First-principles data

When a regular Si-N bond near the interface of nitrided SiO2 on 4H-SiC(11-20) (0.8 Å into the 4H-SiC from interface 1, total charge 0, reaction: among the atoms of Si-N + H2O, a step that breaks Si-O and O-H and forms Si-O, Si-O and N-H) is calculated with HSE06 + transition-state theory with a kT/h prefactor (remark: one path at one site in one model; a more direct path may be much lower; not checked against measurements), the log10 of the zero-point-corrected forward rate per second (at 125 °C) is -8.9, the log10 of the zero-point-corrected forward rate per second (at 400 °C) is 0.2, the log10 of the zero-point-corrected reverse rate per second (at 125 °C) is -2.3 and the log10 of the zero-point-corrected reverse rate per second (at 400 °C) is 4.1.

We ran HSE06 + transition-state theory with a kT/h prefactor on Si_db (back-bonded to three O) near the interface of a nitrided SiO2 film on a Si(001) substrate (5.8 Å into the amorphous SiO2 from interface 1, total charge 0, reaction: Si• + H2 → Si-H + H) (remark: one path at one site in one model; this method missed its lab check) and found that its log10 of the zero-point-corrected forward rate per second (at 125 °C) is 10.2, its log10 of the zero-point-corrected forward rate per second (at 400 °C) is 11.5, its log10 of the zero-point-corrected reverse rate per second (at 125 °C) is 11.0 and its log10 of the zero-point-corrected reverse rate per second (at 400 °C) is 12.0.

When V_O near the SiO2/Si0.75Ge0.25(001) interface, Si0.75Ge0.25 strained to Si (0.9 Å into the Si0.75Ge0.25 from interface 1, total charge 0, reaction: Si-Si + H2O → Si-OH + H-Si) is calculated with RPBE + transition-state theory with a kT/h prefactor (remark: one path at one site in one model; not checked against measurements), the log10 of the zero-point-corrected forward rate per second (at 125 °C) is 0.9, the log10 of the zero-point-corrected forward rate per second (at 400 °C) is 6.1, the log10 of the zero-point-corrected reverse rate per second (at 125 °C) is -4.7 and the log10 of the zero-point-corrected reverse rate per second (at 400 °C) is 2.7.

When an O vacancy near the interface of amorphous SiO2 on amorphous InGaZnO4 (0.3 Å into the amorphous SiO2 from interface 1, total charge 0, reaction: the O vacancy + H2 → 2 H on its cations) is calculated with RPBE + transition-state theory with a kT/h prefactor (remark: one path at one site in one model; may include a change elsewhere in the stack; not checked against measurements), the log10 of the zero-point-corrected forward rate per second (at 125 °C) is -1.4, the log10 of the zero-point-corrected forward rate per second (at 400 °C) is 4.7, the log10 of the zero-point-corrected reverse rate per second (at 125 °C) is -7.8 and the log10 of the zero-point-corrected reverse rate per second (at 400 °C) is 0.9.